Simulation summary

Calculations on Ga2SnGeSb2Te8 (Pm) with r2SCAN+rVV10 yield a mean distance d$_{avg}$ of the 6 nearest atoms from the Ga site of 2.981 Å. With r²SCAN, we obtain for CsCdGaP2 (C2/m) a mean distance d$_{avg}$ of the 6 nearest atoms from the Ga site of 2.682 Å.